Calculated properties

The reaction O-H* + Si2Cl6 → O-Si(SiCl3)Cl2* + HCl (first ligand exchange; SiCl3 = trichlorosilyl) on a-HfO<sub>2</sub> (6.7 OH/nm²) (A<sub>cell</sub> = 1.19 nm²) was studied in RPBE//r2SCAN+rVV10 (remark: not checked against measurements; one patch of a glass that a learned potential made), where its adsorption energy before reaction (negative if bound) equals 0.25 eV and its reaction energy (from the separated reactants to the separated products, at the best site found) equals 0.08 eV.

A vacancy on the cadmium sublattice next to a substitutional iodine impurity at the tellurium site in zinc blende cadmium(II) telluride (charge -1, atom: Te with 3 Cd at 2.77 to 2.79 Å, 2.5 Å from the defect) was studied in r²SCAN, where its Bader charge of Te (ground state) equals -0.52 e and its change in the Bader charge of Te (from the perfect crystal) equals 0.08 e.

an O vacancy close to the o-Hf<sub>0.5</sub>Zr<sub>0.5</sub>O<sub>2</sub>(100)/a-Al<sub>2</sub>O<sub>3</sub> heterointerface (d = 2.9 Å from interface 2 into a-Al<sub>2</sub>O<sub>3</sub>, local coordination 3 × Al) was studied in HISS (remark: one site in one model; a lower structure may be missing; the same calculation in HSE06 missed its lab check), where its transition level above valence band of orthorhombic Hf0.5Zr0.5O2 (+2/0) equals 5.47 eV.

A substitutional iron impurity at the zinc site in wurtzite zinc monoxide (space group No. 186) (spin state with total moment 5 μB for defect charge +1 and 4 μB for defect charge 0) was studied in DD-r2SCAN (remark: such barriers missed their lab check, and real ones can be far lower), where its classical capture barrier from the configuration-coordinate curves (electron capture at charge +1) equals 0.12 eV and its classical capture barrier from the configuration-coordinate curves (hole capture at charge 0) equals 1.09 eV.

An N atom (bonded to 3 Ga at 1.84 to 1.85 Å; 2.2 Å from the defect's centre; 6.3 Å into the GaN from the interface at the N face (000-1) of GaN) at a Ga vacancy (charge -2; spin moment 1 μB; 4.2 Å into the GaN from the interface at the N face (000-1) of GaN) in a stack of Al2O3 on GaN(0001) was studied in r2SCAN ΔSCF on HSE06 geometries (remark: atoms' shifts narrowly missed their lab check; one small model of the interface; the glass has partly ordered; the mean of any spin-split line), where its core-level N 1s binding-energy shift (relative to the same atom without the defect) equals -2.07 eV.

Within r2SCAN on HSE06 geometries, a substitutional palladium impurity at the magnesium site in periclase (magnesium monoxide) (charge +1, spin 1/2, about D4h symmetry, nucleus: O with 1 Pd at 2.05 Å and 5 Mg at 2.12 to 2.19 Å, 2.05 Å from the atom with the most spin, mean of 4 alike) is found to have a quadrupole coupling eQVzz/h of ¹⁷O of -5.90 MHz and a net spin on the atom (in its Voronoi cell) of 0.015 electrons.

an O vacancy with added N near the interface of amorphous Al2O3 on amorphous InGaZnO4 (2.5 Å into the amorphous InGaZnO4 from interface 2) was studied in HSE06 (remark: one site in one model; shallow levels aren't counted; the defect moves or rebonds away from this site; includes a wider rearrangement of the stack; a more oxidized form may be more stable), where its stable charge with the Fermi level at the VBM of amorphous InGaZnO4 equals 5 e.

Within r2SCAN+rVV10, the reaction Si-H* + B(OiPr)3 → Si-B(OiPr)2* + iPrOH (ligand exchange on a hydrogen-ended surface) on Si(100)-(2×1), with one H on each dimer atom (1.18 nm² cell) is found to have a length of the new B-Si bond in the product of 2.06 Å.

An ordered monolayer of the phosphonic acid C8H19O3P (R-PO(OH)2 → RPO3* + H2, R = octyl) on clean rhodium (111) surface (areal density 4.02 nm⁻², 1-molecule supercell) was studied in r2SCAN+rVV10 on rev-vdW-DF2 geometries (remark: not checked against measurements), where its reaction energy per molecule (from the uncoated surface and the gas, negative if favourable) equals -1.63 eV and its work function of the uncoated surface equals 5.25 eV.

The reaction Sn(C2H5)2* + F* + Zn(C2H5)2(g) → Sn(C2H5)3* + ZnF(C2H5)(g) at a top Sn atom (originally bonded to 5 O and 1 F) on surface-fluorinated rutile-type SnO<sub>2</sub>(110) with an areal F density of 9.3 nm⁻² (1.29 nm² slab cell) was studied in rev-vdW-DF2//r2SCAN+rVV10 (remark: not checked against measurements; a state may be metastable; sensitive to the slab's thickness), where its reaction energy of the ligand's uptake equals 0.30 eV.

Within r²SCAN, a Zn atom (bonded to 4 O; 3.07 Å from the defect) at interstitial H (charge -1; as a hydroxyl; nearest metals Ga at 2.4 Å, Zn at 2.5 Å, Zn at 3.1 Å, Ga at 3.1 Å and Zn at 3.2 Å) in amorphous Ga-Zn oxide (Ga:Zn = 2:1) (remark: such values missed their lab check; a learned potential made the glass; it may ionize in a larger cell; metals trap two of the electrons; the sign means little, as η is near 1) is found to have a quadrupole coupling C_Q of ⁶⁷Zn of 23.6 MHz and a field-gradient asymmetry η of 0.90.

Within r²SCAN, Re on C's site in Si2CN4 (space group Aea2) is found to have a distance from the Re atom to its nearest neighbour, N (charge 0) of 1.74 Å, a displacement of the Re atom from the lattice site (charge 0) of 1.22 Å, a distance from the Re atom to its nearest neighbour, N (charge -1) of 1.76 Å, a displacement of the Re atom from the lattice site (charge -1) of 1.18 Å, a distance from the Re atom to its nearest neighbour, N (charge -2) of 1.76 Å and a displacement of the Re atom from the lattice site (charge -2) of 1.23 Å.

Within optB88-vdW//rev-vdW-DF2, CH<sub>3</sub>OH(a) → CH<sub>2</sub>OH(a) + H(a) on Ru(10-15) precovered with 1.2 2,4-dimethylpentadienyl/nm² (1.69 nm² cell, dmpd: 2,4-dimethylpentadienyl) (remark: the same calculation in rev-vdW-DF2 missed its lab check on clean surfaces' barriers) is found to have an activation barrier from the adsorbed reactant of 0.57 eV and a reverse activation barrier from the separately adsorbed products of 0.93 eV.

Within r²SCAN, a freestanding 1.09-nm-thick (001)-oriented thin film of HfSi<sub>2</sub> (hafnium disilicide) (space group No. 63) (number of atomic layers N = 6) (remark: not checked against measurements) is found to have an excess energy over the bulk crystal (0 K) of 0.285 eV/atom and an excess energy per nominal surface area (0 K) of 1.54 J/m².

A substitutional oxygen impurity at the phosphorus site next to a substitutional oxygen impurity at the phosphorus site in cubic indium monophosphide (space group No. 216) (q = +1, S = 1/2, approximate Cs symmetry) was studied in PBEsol on HSE06 geometries (remark: this charge is never the stable one), where its net spin on all the In atoms equals 0.43 electrons, its net spin on all the O atoms equals 0.14 electrons and its net spin on all the P atoms equals 0.43 electrons.

perovskite-phase SrZrO<sub>3</sub> with 1 gallium substituted for zirconium and 1 hydrogen interstitial for every 8 formula units (stress-free P1 cell, most stable ordering found, pseudocubic frame with a ≤ b ≤ c, single-domain state at 0 K, strain held fixed) was studied in GGA-PBEsol (remark: not checked against measurements; the cell is polar, so this may be a frozen ferroelectric's response), where its permittivity between fields of ±1 MV/cm (along c) equals 39.4, its polarization induced by 1 MV/cm (along c, in the stiffer sense) equals 3.40 μC/cm², its energy density stored at 1 MV/cm (along c, in the stiffer sense) equals 1.69 J/cm³, its polarization induced by 1 MV/cm (along c, in the softer sense) equals 3.40 μC/cm² and its energy density stored at 1 MV/cm (along c, in the softer sense) equals 1.70 J/cm³.

interstitial H in amorphous In-Ga-Zn oxide (In:Ga:Zn = 1:2:1) (171-atom sample no. 3, Fermi level at the conduction band minimum, against ½H2) was studied in HSE06 (relaxed in HSE06) (remark: a learned potential made the glass; the activation energy is too high, to judge by measurements), where its lowest formation energy plus long-range migration barrier (charge +1) equals 0.51 eV.

Interstitial P in TiSi2 (space group Fddd) (P takes a site of Si and pushes that atom out, under 1 bar of P2, if no compound forms) was studied in r²SCAN (remark: not checked against measurements; the lowest interstitial has a host atom off its site, which may take a high barrier to reach; in the undisturbed crystal it would dissolve less, bind to vacancies more strongly and perhaps move faster), where its log10 of the solubility in P atoms per host atom (100 °C) equals -18.5, its log10 of the solubility in P atoms per host atom (400 °C) equals -12.0 and its log10 of the solubility in P atoms per host atom (800 °C) equals -8.9.

the CoSi<sub>2</sub>(110) slab with one Rh atom substituted at the Co site 3.8 Å below its Co/Si-terminated surface was studied in rev-vdW-DF2 (remark: this method missed its lab check on pure metals), where its substitution energy (Rh taken from solid Rh, Co returned to ferromagnetic solid Co) equals 0.05 eV.

The reaction Ta-O + HBr → Ta-Br + H-O of one molecule with one Ta-O bond in amorphous Ta<sub>2</sub>O<sub>5</sub> network (at a typical Ta–O–Ta linkage of 141°, breaking bond 1.81 Å, target Ta bonded to 5 O, leaving O to 2 Ta) was studied in r2SCAN on r2SCAN+rVV10 geometries (remark: the same calculation in r2SCAN+rVV10 missed its lab check on reaction energies; a learned potential made the glass; other bonds change too; the search is unsure in glasses with a metal; the molecule splits at another bond first; the attacked bond doesn't fully break; the search may have missed a lower form), where its reaction energy (from the free gas and the empty glass, negative if favourable) equals 1.68 eV.

Within transition-state theory on r2SCAN+rVV10, the reaction O-Mn(iPr-amd)* + H2O → O-Mn(OH)* + HiPr-amd (co-reactant's ligand exchange; following O-H* + Mn(iPr-amd)2 → O-Mn(iPr-amd)* + HiPr-amd; the grafted Mn is bonded to one O and one OH of the surface; iPr-amd = N,N'-diisopropylacetamidinato) on OH-terminated α-cristobalite SiO<sub>2</sub>(101), 4.9 single SiOH/nm² (in-plane supercell area 1.63 nm²) (remark: this method missed its lab check on barriers; a higher saddle may lie on the way; a lower path may exist; the products lie above the transition state; the saddle may be that of another motion) is found to have a log10 of the rate of crossing the barrier in s⁻¹ (from the gas at 1 Torr, per free site, 100 °C) of 4.9, a log10 of the rate of crossing the barrier in s⁻¹ (from the gas at 1 Torr, per free site, 200 °C) of 4.6, a log10 of the rate of crossing the barrier in s⁻¹ (from the gas at 1 Torr, per free site, 300 °C) of 4.3, a log10 of the rate of crossing the barrier in s⁻¹ (from the gas at 1 Torr, per free site, 400 °C) of 4.2, a log10 of the rate constant of crossing the barrier in s⁻¹ (from the adsorbed state, 100 °C) of 5.7 and a log10 of the rate constant of crossing the barrier in s⁻¹ (from the adsorbed state, 200 °C) of 7.6.

An ordered monolayer of the amine C12H27N (R-NH2 → RNH2*, R = dodecyl) on clean iridium (111) surface (areal density 5.24 nm⁻², 1-molecule supercell) was studied in optB88-vdW on rev-vdW-DF2 geometries (remark: not checked against measurements; a thicker slab probably binds a little more strongly), where its reaction energy per molecule (from the uncoated surface and the gas, negative if favourable) equals -2.25 eV.

Within PBEsol ΔSCF on HSE06 geometries, an O atom (bonded to 1 Si at 1.59 Å and 1 Hf at 1.99 Å with an angle of 141°; 4.6 Å from the defect's centre; 1.3 Å into the amorphous SiO2 from the interface) at an O vacancy (charge -1; spin moment 1 μB; 0.6 Å into the amorphous SiO2 from the interface) in a stack of interface model of monoclinic HfO<sub>2</sub>(001) on a-SiO<sub>2</sub> (remark: atoms' shifts narrowly missed their lab check; one small model of the interface) is found to have an initial-state part of the O 1s shift (relative to the same atom without the defect) of -0.33 eV and a final-state (screening) part of the O 1s shift (relative to the same atom without the defect) of 0.01 eV.

Within r2SCAN+rVV10, the removal of one surface atom as GeO(g) on Ge(111), with one H on each top Ge atom, after adsorbing 21.7 O per nm² (1.25 nm² cell) (remark: not checked against measurements; a rebuilt layer, which a real surface needn't reach; an upper bound) is found to have a removal energy (at the easiest site found, with any ligands taken from the surface) of 4.22 eV.